We ran PBE0-D4//rev-vdW-DF2 on the sublimation In2(CH2SiMe3)4(dmae)2(s) → In2(CH2SiMe3)4(dmae)2(g) (CH2SiMe3 has SMILES C[Si](C)(C)[CH2-]) (molecular crystal, space group C2/c, 2 formula units per primitive cell) (remark: the same calculation in rev-vdW-DF2 missed its lab check on differences between like compounds) and found that its energy of sublimation in the static-lattice approximation is 144.3 kJ/mol, its latent heat of sublimation at 298 K, estimated by subtracting 2RT from the static energy is 139.4 kJ/mol and its DFT-D4 dispersion term in the electronic sublimation energy is 165.6 kJ/mol. We ran r²SCAN on FeAl [Pm3̄m] (in shear on (110) along [001], other stresses relaxed) (remark: a lower, probably false magnetic state was set aside; run without spin, though a magnetic state lies lower at the highest stress; past the first instability in r2SCAN) and found that its minimum eigenvalue of the acoustic tensor at 17.5% shear strain is 42.6 GPa and its minimum eigenvalue of the acoustic tensor at 21% shear strain is 22.0 GPa. When one CO molecule on free-standing monolayer h-BN with a ten-atom hole (two fused rings) whose 8 rim atoms each carry one H (the relaxed defect's two sides differ, and one is called the upper, at the transition state for passing through) is calculated with r²SCAN+rVV10, the pore dilation (average lateral displacement of the closest sheet atoms away from the guest species) is 0.10 Å. When the gas-phase dissociative electron attachment e⁻ + Ge(NHMe)(NEtMe) → Ge(NEtMe)⁻ + NHMe is calculated with CCSD(T)//ωB97X-D3(BJ) (remark: not checked against measurements; a ground state's spin is unsure), the minimum energy thermochemically required for the reaction at 0 K is 3.00 eV. We ran DD-r²SCAN + one-dimensional multiphonon theory with HSE06 coupling on a substitutional Al impurity at the Hf site complexed with an O vacancy defect in monoclinic HfO₂ (on the O site with 3 Hf neighbours at a mean 2.08 Å, net spin 0 μB at charge +1 and 1 μB at charge 0) (remark: such values missed their lab check badly, and real capture can be far faster) and found that its σ_n(T = 300 K) for direct multiphonon capture of an electron at a defect of charge +1 is 2.8e-15 cm². When an O atom (in a molecule with no bond to the surface; bonded to C; one of 6 alike) of intact adsorbed dicobalt hexacarbonyl tert-butylacetylene on hydroxylated α-Al₂O₃(0001) (15.3 bridging OH/nm²) (coverage 0.73 per nm²) is calculated with PBEsol ΔSCF on r²SCAN+rVV10 geometries (remark: not checked against measurements; less sure, as electrons probably drifted into a level that the hole pulls down), the core-level O 1s binding-energy shift (relative to O bonded to C in gaseous CCTBA) is -0.97 eV. We ran rev-vdW-DF2 on the reaction CHC* → C2* + H* on Al/Ru-terminated RuAl(110) and found that its transition-state C–H bond length for the bond being broken is 1.50 Å, its magnitude of the TS imaginary frequency with the slab atoms held fixed is 942 cm⁻¹, its net QTAIM charge on the adsorbate in the transition state is -1.41 e and its ZPE difference between transition state and initial state is -0.16 eV. We ran r²SCAN on HSE06 geometries on a substitutional Hf impurity at the Zr site complexed with an O interstitial in baddeleyite (ZrO₂) (charge -1, spin 1/2, about C1 symmetry, nucleus: Zr with 8 O at 2.07 to 2.36 Å, 2.21 Å from the atom with the most spin) (remark: this charge is never the stable one; the isotropic part lacks core polarization; in a test radical the isotropic part was over 25% off the all-electron value) and found that its axial hyperfine parameter b of ⁹¹Zr (defined by A∥ = a + 2b) is 0.46 MHz. When Au impurity in RhSi [Pnma] (rich limits set by the pure elements or spontaneous vacancies, ignoring other compounds) is calculated with optB86b-vdW on r²SCAN geometries (remark: not checked against measurements), the activation energy for interstitial diffusion at equilibrium under Rh-rich conditions, referenced to the most stable site is 2.88 eV and the activation energy for interstitial diffusion at equilibrium under Si-rich conditions, referenced to the most stable site is 4.40 eV. We ran r²SCAN + one-dimensional multiphonon theory with HSE06 coupling on a substitutional N impurity at the O site in HfSiO₄ [I4₁/amd] (net spin 2 μB at charge +3 and 1 μB at charge +2, in a metastable form at charge +2) (remark: one charge is never the lowest (negative U); the same atoms are lower as another defect; the spin is unsure; the repulsion is overstated; such values missed their lab check badly, and real capture can be far faster) and found that its direct multiphonon-emission cross section for valence-band hole capture at 300 K, q = +2 is 9.5e-23 cm². When the reactant complex of the gas-phase insertion Ti(N(CH3)2)2Cl2 + SiF2 → Ti(N(CH3)2)2(SiClF2)Cl (singlet) is calculated with ωB97X-D3(BJ), the entropy with respect to the infinitely separated reactants (298 K, 1 bar) is -177.2 J/(mol K), the additional inter-reactant Ti–F bond distance is 2.38 Å, the order of the additional titanium-fluorine bond between the two reacting species from Mayer analysis is 0.19 and the Hirshfeld partial charge summed over the first reactant's atoms is 0.12 e. We ran HSE on adjacent phosphorus substituents on two selenium sites of the same plane in free-standing monolayer 2H-WSe₂ (remark: a lower bound, as the guest's own compounds aren't counted; not checked against measurements) and found that its neutral-defect formation energy (tungsten-rich, P from black phosphorus) is 1.14 eV and its neutral-defect formation energy (selenium-rich, P from black phosphorus) is 3.08 eV.